DFT results

| crystal | case | method | remark | result |
|---|---|---|---|---|
| non-crystalline MgAl2O4 | reaction Mg-O + HF → Mg-F + H-O of one molecule with one Mg-O bond, d(Mg–O) = 2.12 Å, bond selected for a low-lying product, attacked Mg 5-fold coordinated by O, leaving O bonded to 1 Al and 3 Mg, angles 83°, 88°, 128° to the bond | rev-vdW-DF2 on r2SCAN+rVV10 geometries | the same calculation in r2SCAN+rVV10 missed its lab check on reaction energies; a learned potential made the glass; other bonds change too; the search is unsure in glasses with a metal; the molecule falls apart with no barrier; the attacked bond doesn't fully break; includes a lasting rearrangement of the glass | ΔE_r with respect to the isolated gas molecule and the empty glass host (exothermic if < 0) -1.65 eV |
| H-terminated Ge(111) (one H per surface Ge atom) | etch step (*Ge)3Ge• + BCl3(g) → (*Ge)3GeCl + BCl2(g) (the dangling bond taking Cl from BCl3), cell area 1.25 nm² | HSE06-D3(BJ)//r2SCAN+rVV10 with a ωB97M-V cluster correction | not checked against measurements | ΔE_rxn with reactants and products at infinite separation 1.37 eV; reaction energy before product desorption (relative to isolated reactants) 1.10 eV; desorption energy of the gas-phase product 0.27 eV |
| Zr(CH3)* → Zr(CH2)* + H* on the Al-terminated D0₂₃ ZrAl3(110) surface | - | rev-vdW-DF2 | this method puts whole depositions too far uphill | ΔE_rxn (species adsorbed separately) 0.13 eV |
| *CH2CH2NCH2 → *C2H4 + *CH2N on the Al-terminated (10-11) facet of Ni2Al3 | - | RPBE//rev-vdW-DF2 | not checked against measurements | ΔE_rxn (species adsorbed separately) -0.90 eV |
| CHOH* dissociation into CH* and OH* on the Hf/N-terminated HfN(100) surface | - | rev-vdW-DF2 | not checked against measurements | ΔE_rxn (species adsorbed separately) -1.52 eV |
| the reaction cyclo[C(CH3)(CHC(CH3)(O))OSi]* → SiOC(CH3)(CHC(CH3)(O))* on Rh(100) | - | rev-vdW-DF2 | not checked against measurements | ΔE_rxn (species adsorbed separately) 0.51 eV |
| (10-14) MgCl2 surface | ligand transfer Cl* + Zn(C2H5)2 → C2H5* + ZnCl(C2H5), which hands C2H5 to a top Mg atom (originally bonded to 5 Cl), 1.56 nm² supercell | HSE06-D3(BJ)//r2SCAN+rVV10 | not checked against measurements; the product has a lower form | ΔE (separated reactants → separated products) 1.39 eV; product desorption energy 0.97 eV |
| reaction Ru(Me-amd)2(CO)2* + O* → Ru(CH3NC(CH3)NCH2)(Me-amd)(CO)2* + OH* on Ru(0001) | Me-amd: N,N'-dimethylacetamidinate | RPBE//rev-vdW-DF2 | this method puts whole depositions too far uphill | ΔE_rxn (species adsorbed separately) 0.25 eV |
| non-crystalline LaAlO3 | reaction La-O + HBr → La-Br + H-O of one molecule with one La-O bond, at one 2.45 Å bond chosen for a low-lying TS, where the attacked La has 7 O neighbors and the leaving O has 1 Al and 2 La, at 96° and 122° to the bond | rev-vdW-DF2 on r2SCAN+rVV10 geometries | the same calculation in r2SCAN+rVV10 missed its lab check on reaction energies; a learned potential made the glass; other bonds change too; the search is unsure in glasses with a metal; the molecule falls apart with no barrier; the attacked bond doesn't fully break; includes a lasting rearrangement of the glass | ΔE_r with respect to the isolated gas molecule and the empty glass host (exothermic if < 0) -0.72 eV |
| non-crystalline Ta3N5 | reaction Ta-N + H2 → Ta-H + H-N of one molecule with one Ta-N bond, one typical site: 2.01 Å bond, attacked Ta with 6 N neighbors, leaving N with 4 Ta neighbors, angles to the bond 87°, 94° and 152° | r2SCAN on r2SCAN+rVV10 geometries | the same calculation in r2SCAN+rVV10 missed its lab check on reaction energies; a learned potential made the glass; other bonds change too; the search is unsure in glasses with a metal; the attacked bond doesn't fully break | ΔE_r with respect to the isolated gas molecule and the empty glass host (exothermic if < 0) 1.27 eV |
| reaction Al(iPr-amd)(C2H5)* → Al(iPr-amd)* + C2H5* on Al-terminated NiAl(100) | iPr-amd: N,N'-diisopropylacetamidinate | RPBE//rev-vdW-DF2 | this method puts whole depositions too far uphill | ΔE_rxn (species adsorbed separately) -0.01 eV |
| SiH2I2* dissociation into SiHI2* and H* on Si-terminated Mo3Si(110) with 5.9 preadsorbed I atoms per nm² | supercell area of 1.35 nm² | rev-vdW-DF2 | not checked against measurements; the layer rearranges into a higher form than its reference, and a lower one may exist | ΔE_rxn (species adsorbed separately) 0.57 eV |
| loss of one O atom from adsorbed MoOBr3 to the surface, forming MoBr3* and O*, on Si-terminated Mo5Si3(110) | - | r2SCAN+rVV10//rev-vdW-DF2 | this method puts whole depositions too far uphill | ΔE_rxn (species adsorbed separately) -1.34 eV |
| organosilicate glass (SiCOH) with one methyl group to three Si (modelled as Si30C10O55H30) | reaction Si-CH3 + CH3OH → Si-OCH3 + CH4 of one molecule with one Si-CH3 bond, at one 1.83 Å bond picked as typical, with the attacked Si bonded to O at 1.61, O at 1.63, O at 1.65 and C at 1.83 Å, and the leaving C to 3 H and 1 Si at angles of 110°, 111° and 112° to the bond | r2SCAN+rVV10 | this method missed its lab check on reaction energies; the glass is a bond-switching model | reaction energy E_rxn (w.r.t. the isolated molecule and bare glass, by-product outgassed, negative if downhill) -1.25 eV |
| non-crystalline Hf2Si2O5N2 | reaction Hf-O + HBr → Hf-Br + H-O of one molecule with one Hf-O bond, minimum over the sampled bonds of this type | PBE0-D3(BJ) on r2SCAN+rVV10 geometries | the same calculation in r2SCAN+rVV10 missed its lab check on reaction energies; a learned potential made the glass; the search is unsure in glasses with a metal; the attacked bond doesn't fully break | ΔE_r with respect to the isolated gas molecule and the empty glass host (exothermic if < 0) -1.32 eV |
| otherwise H-terminated 4H-SiC(11-20) | reaction SiH2Cl* + H* → SiH2* + HCl(g) (elimination from an adsorbed fragment; the group's Cl leaves with the other site's H) at two bonded surface atoms (Si-SiH2Cl and C-H), cell area 1.07 nm² | r2SCAN+rVV10 | not checked against measurements; the reference surface relaxed to a lower form | reaction energy ΔE with the products at infinite separation 3.07 eV; reaction energy with the products still adsorbed 2.86 eV; desorption energy of the gas-phase product 0.21 eV |
| hydroxylated α-cristobalite SiO2(101) (4.9 OH/nm², single silanols) | etch step (*O)2SiCl2 + HCl(g) + H2O(g) → (*O)SiCl3 + *OH + H2O(g) (HCl breaking the Si-O back bond, with H2O as the proton's relay; once the site has reacted with 1 HCl), cell area 1.63 nm² | r2SCAN+rVV10 | not checked against measurements | ΔE_rxn with reactants and products at infinite separation 0.60 eV; ΔE_r for the most favorable site identified (isolated reactants → isolated products) -0.01 eV; reaction energy before product desorption (relative to isolated reactants) -0.02 eV |
| reaction (Cp)* → CHCHCHCHCH* on Al/Ru-terminated RuAl(110) | - | rev-vdW-DF2 | not checked against measurements | ΔE_rxn (species adsorbed separately) 0.26 eV |
| dissociation of adsorbed cyclo[C(CH3)(SiH)CHCHCHCH] into adsorbed cyclo[C(CH3)(Si)CHCHCHCH] and adsorbed H on the Si-terminated ZrSi2(021) slab (axis convention c < a < b) | - | r2SCAN+rVV10//rev-vdW-DF2 | not checked against measurements | ΔE_rxn (species adsorbed separately) -0.55 eV |
| clean (110) facet of GaAs | etch step (*As)2(*AsH)GaBr → the surface without it + GaBr(g) (GaBr leaving; once the site has reacted with 1 HBr), cell area 1.35 nm² | rev-vdW-DF2//r2SCAN+rVV10 | not checked against measurements | energy of reaction to form the isolated products 2.20 eV; desorption energy of the gas-phase product 0.95 eV |
| reaction Ni(acac)* → Ni* + acac* on Ni/Si-terminated NiSi(010) (axes b < a < c) | acac: acetylacetonate | RPBE//rev-vdW-DF2 | this method puts whole depositions too far uphill | ΔE_rxn (species adsorbed separately) -1.31 eV |
| SiIOCH(CH3)2* → CH3CH(CH3)O* + SiI* on the Si-terminated C49-TiSi2(021) surface (a < c < b) | - | r2SCAN+rVV10//rev-vdW-DF2 | not checked against measurements | ΔE_rxn (species adsorbed separately) -0.73 eV |
| the reaction Hf(CH3)(Cp)* → Hf(CH3)* + (Cp)* on Si-terminated HfSi(210) (axes b < c < a) | - | rev-vdW-DF2 | this method puts whole depositions too far uphill | ΔE_rxn (species adsorbed separately) 1.43 eV |
| rutile-type SnO2(110) bearing 4.7 terminal F/nm² and 4.7 bridging F/nm² after fluorination | etch step *SnF2 + HCl(g) → *SnF2-Cl + H (on 1 O) (HCl splitting its H-Cl bond), initial Sn coordination: O at 2.02, O at 2.02, O at 2.03, O at 2.03, F at 2.08, F at 2.08 Å, lateral cell area 1.29 nm² | r2SCAN+rVV10 | not checked against measurements; sensitive to the slab's thickness | ΔE (separated reactants → product) 0.94 eV |
| elementary step CH3CH2I* → CH3CHI* + H* on the Ir(111) surface precovered by 2.5 Me-amd nm⁻² | 1.61 nm² cell, Me-amd: N,N'-dimethylacetamidinate | rev-vdW-DF2 | not checked against measurements | ΔE_rxn (species adsorbed separately) -0.31 eV |
| the reaction SiH4* → SiH3* + H* on Si-terminated tetragonal MoSi2(112) precovered with 4.8 Cl per nm² | 1.24 nm² cell | rev-vdW-DF2 | not checked against measurements; the surface itself rearranges; the layer rearranges into a higher form than its reference, and a lower one may exist | ΔE_rxn (species adsorbed separately) -0.31 eV |
| (110) MgF2 surface | ligand transfer F* + SiCl3(CH3) → Cl* + SiFCl2(CH3), which hands Cl to a top Mg atom (originally bonded to 5 F), 1.58 nm² supercell | rev-vdW-DF2//r2SCAN+rVV10 | not checked against measurements; the ligand ends on another atom | ΔE from the most strongly bound state found to the isolated products 0.97 eV |
| the reaction CH3NC(CH3)O* + O* → CH3C(O)NCH2* + OH* on Cu(111) | - | r2SCAN+rVV10//rev-vdW-DF2 | not checked against measurements | ΔE_rxn (species adsorbed separately) 0.08 eV |
| the reaction Sc(N(CH3)2)* → Sc(CH3NCH2)* + H* on Sc/Si-terminated ScSi(010) (axes c < a < b) | - | r2SCAN+rVV10//rev-vdW-DF2 | this method puts whole depositions too far uphill | ΔE_rxn (species adsorbed separately) -0.51 eV |
| clean bixbyite Sc2O3(111) | ligand transfer O* + SO2Cl2 → O-SO2Cl* + Cl*, which hands Cl to a top Sc atom (originally bonded to 5 O), 1.67 nm² supercell | rev-vdW-DF2//r2SCAN+rVV10 | not checked against measurements; the ligand ends on another atom | ΔE_rxn (separated reactants → product) -2.79 eV; ΔE_rxn (separated reactants → product, most favourable site found) -3.10 eV |
| non-crystalline La2O3 | reaction La-O + H2 → La-H + H-O of one molecule with one La-O bond, one typical site: 2.31 Å bond, attacked La with 5 O neighbors, leaving O with 4 La neighbors, angles to the bond 98°, 103° and 124° | r2SCAN+rVV10 | this method missed its lab check on reaction energies; a learned potential made the glass; other bonds change too; the search is unsure in glasses with a metal; the attacked bond doesn't fully break | ΔE_r with respect to the isolated gas molecule and the empty glass host (exothermic if < 0) 0.41 eV |
| hydrogen-passivated Si(100)-2×1 surface with one hydrogen atom on each dimer atom | etch step (*Si)2(*SiH)CH + H2O2(g) → (*Si)(*SiH)CH(OH) + *Si(OH) (H2O2 breaking the C-Si back bond; C in place of the reacting Si atom), cell area 1.18 nm² | r2SCAN+rVV10 | not checked against measurements | ΔE (separated reactants → product) -2.77 eV |